Simulation summary

the gas-phase ion-pair formation e⁻ + AlCl2(OSiMe3) → AlCl(OSiMe3)⁺ (rearranged) + Cl⁻ + e⁻
functional: B2GP-PLYP-D3(BJ)//ωB97X-D3(BJ)
remark: not checked against measurements
thermochemical threshold energy at 0 K: 8.27 eV

formation of the SiF$_{2}$(OSiH$_{3}$)⁺/F⁻ ion pair in electron collisions with free SiF$_{3}$(OSiH$_{3}$) molecules
functional: ωB97M-V//ωB97X-D3(BJ)
remark: not checked against measurements
thermochemical threshold energy at 0 K: 11.48 eV

the gas-phase dissociative ionization e⁻ + ZnEt(OiPr) → ZnEt + OiPr⁺ (rearranged) + 2 e⁻
functional: B2GP-PLYP-D3(BJ)//ωB97X-D3(BJ)
remark: not checked against measurements
thermochemical threshold energy at 0 K: 9.40 eV

gas-phase ion-pair formation e⁻ + SnMe3(OAc) → SnMe2(OAc)⁺ + CH3⁻ + e⁻
functional: B2GP-PLYP-D3(BJ)//ωB97X-D3(BJ)
remark: not checked against measurements
thermochemical threshold energy at 0 K: 8.82 eV

ionizing collision of an electron with a free NiClBr molecule producing NiBr + Cl⁺ + 2e
functional: CCSD(T)//ωB97X-D3(BJ)
remark: not checked against measurements
thermochemical threshold energy at 0 K: 16.66 eV

formation of the MoFCl⁺/Cl⁻ ion pair in electron collisions with free MoFCl$_{2}$ molecules
functional: B2GP-PLYP-D3(BJ)//ωB97X-D3(BJ)
remark: not checked against measurements
thermochemical threshold energy at 0 K: 9.24 eV

gas-phase dissociative ionization e⁻ + InMe2(SH) → InMe(SH)⁺ + CH3 + 2 e⁻
functional: B2GP-PLYP-D3(BJ)//ωB97X-D3(BJ)
remark: not checked against measurements
thermochemical threshold energy at 0 K: 9.11 eV

gas-phase dissociative ionization e⁻ + Ni(CO)2(py) → Ni(CO)2⁺ + pyridine + 2 e⁻, py: pyridine
functional: B2GP-PLYP-D3(BJ)//ωB97X-D3(BJ)
remark: not checked against measurements; the double hybrid and the other functionals disagree
thermochemical threshold energy at 0 K: 10.44 eV

the gas-phase dissociative ionization e⁻ + HfF4(NHMe2) → HfF3(NHMe2)⁺ + F + 2 e⁻
functional: PBE0-D3(BJ)//ωB97X-D3(BJ)
remark: not checked against measurements
thermochemical threshold energy at 0 K: 12.33 eV

formation of the SnCl$_{3}$⁺/F⁻ ion pair in electron collisions with free SnFCl$_{3}$ molecules
functional: ωB97M-V//ωB97X-D3(BJ)
remark: not checked against measurements
thermochemical threshold energy at 0 K: 9.93 eV

gas-phase dissociative electron attachment e⁻ + Si(NH2)(OMe)2 → Si(NH2)(OMe) + OCH3⁻
functional: PBE0-D3(BJ)//ωB97X-D3(BJ)
remark: not checked against measurements
thermochemical threshold energy at 0 K: 1.37 eV

gas-phase dissociative ionization e⁻ + Mo(MeCp)(CO) → Mo(MeCp) + CO⁺ + 2 e⁻
functional: ωB97M-V//ωB97X-D3(BJ)
remark: not checked against measurements; a ground state's spin is unsure
thermochemical threshold energy at 0 K: 16.35 eV

formation of the HOCH⁺/H⁻ ion pair in electron collisions with free CH$_{2}$OH molecules, parent molecule: hydroxymethyl radical
functional: r²SCAN-D4//ωB97X-D3(BJ)
remark: not checked against measurements
thermochemical threshold energy at 0 K: 11.68 eV

the gas-phase dissociative ionization e⁻ + Si(nBu)F3 → Si(nBu)F2 + F⁺ + 2 e⁻
functional: PBE0-D3(BJ)//ωB97X-D3(BJ)
remark: not checked against measurements
thermochemical threshold energy at 0 K: 24.21 eV

gas-phase dissociative electron attachment e⁻ + Mg(allyl)2 → Mg(allyl) + allyl⁻
functional: r²SCAN-D4//ωB97X-D3(BJ)
remark: not checked against measurements
thermochemical threshold energy at 0 K: 1.67 eV

reaction RhF$_{2}$(g) + e⁻ → RhF⁻(g) + F(g)
functional: PBE0-D3(BJ)//ωB97X-D3(BJ)
remark: not checked against measurements; a ground state's spin is unsure
thermochemical threshold energy at 0 K: 3.12 eV

the gas-phase dissociative electron attachment e⁻ + In(MeCp)Me2 → In(MeCp)Me⁻ (rearranged) + CH3
functional: PBE0-D3(BJ)//ωB97X-D3(BJ)
remark: not checked against measurements
thermochemical threshold energy at 0 K: 0.75 eV

gas-phase DEA channel TeO(OH)$_{2}$ + e⁻ → TeO(OH)⁻ + OH
functional: B2GP-PLYP-D3(BJ)//ωB97X-D3(BJ)
remark: not checked against measurements
thermochemical threshold energy at 0 K: 1.50 eV

electron ionization of gaseous Mo(CO)(NH3) with neutral loss of Mo(NH3) to leave CO⁺ and 2 free electrons
functional: PBE0-D3(BJ)//ωB97X-D3(BJ)
remark: not checked against measurements; a ground state's spin is unsure
thermochemical threshold energy at 0 K: 15.47 eV

gas-phase dissociative electron attachment e⁻ + CuCp(CO) → Cu(CO) + Cp⁻
functional: r²SCAN-D4//ωB97X-D3(BJ)
remark: not checked against measurements
thermochemical threshold energy at 0 K: 2.20 eV

gas-phase dissociative electron attachment e⁻ + SiMe2(NMe2) → SiMe2 + NMe2⁻
functional: B2GP-PLYP-D3(BJ)//ωB97X-D3(BJ)
remark: not checked against measurements
thermochemical threshold energy at 0 K: 2.50 eV

gas-phase dissociative ionization e⁻ + SiF2(NMe2) → SiF(NMe2) + F⁺ + 2 e⁻
functional: r²SCAN-D4//ωB97X-D3(BJ)
remark: not checked against measurements
thermochemical threshold energy at 0 K: 22.24 eV

gas-phase DEA channel Si(SiH$_{3}$)F$_{3}$ + e⁻ → SiF$_{3}$⁻ + SiH$_{3}$
functional: CCSD(T)//ωB97X-D3(BJ)
remark: not checked against measurements
thermochemical threshold energy at 0 K: 1.17 eV

formation of the SnBr⁺/Cl⁻ ion pair in electron collisions with free SnClBr molecules
functional: CCSD(T)//ωB97X-D3(BJ)
remark: not checked against measurements
thermochemical threshold energy at 0 K: 7.43 eV

ionizing collision of an electron with a free WFCl$_{3}$ molecule producing WCl$_{3}$ + F⁺ + 2e
functional: PBE0-D3(BJ)//ωB97X-D3(BJ)
remark: not checked against measurements
thermochemical threshold energy at 0 K: 22.42 eV

the gas-phase dissociative electron attachment e⁻ + HfEtCl → HfEt + Cl⁻
functional: r²SCAN-D4//ωB97X-D3(BJ)
remark: not checked against measurements; the spin-orbit correction may lower a closed shell slightly too much
thermochemical threshold energy at 0 K: 1.83 eV

gas-phase ion-pair formation e⁻ + BMe3(OH2) → BMe2(OH2)⁺ + CH3⁻ + e⁻
functional: r²SCAN-D4//ωB97X-D3(BJ)
remark: not checked against measurements
thermochemical threshold energy at 0 K: 8.78 eV

gas-phase dissociative electron attachment e⁻ + Al(NEtMe2) → Al⁻ + NEtMe2
functional: CCSD(T)//ωB97X-D3(BJ)
remark: not checked against measurements
thermochemical threshold energy at 0 K: 0.23 eV

reaction ZrOBr(g) + e⁻ → ZrO⁻(g) + Br(g)
functional: CCSD(T)//ωB97X-D3(BJ)
remark: not checked against measurements; some of this molecule's thresholds have a large triples correction
thermochemical threshold energy at 0 K: 2.87 eV

the gas-phase dissociative ionization e⁻ + Se(vinyl)Cl → Se(vinyl)⁺ (rearranged) + Cl + 2 e⁻
functional: PBE0-D3(BJ)//ωB97X-D3(BJ)
remark: not checked against measurements; a ground state's spin is unsure
thermochemical threshold energy at 0 K: 11.06 eV

reaction AsO$_{2}$Cl(g) + e⁻ → AsO$_{2}$⁻(g) + Cl(g)
functional: CCSD(T)//ωB97X-D3(BJ)
remark: not checked against measurements
thermochemical threshold energy at 0 K: -0.90 eV

electron ionization of gaseous W(CO)$_{4}$(NH$_{3}$) with neutral loss of W(CO)$_{4}$ to leave NH$_{3}$⁺ and 2 free electrons
functional: r²SCAN-D4//ωB97X-D3(BJ)
remark: not checked against measurements
thermochemical threshold energy at 0 K: 11.49 eV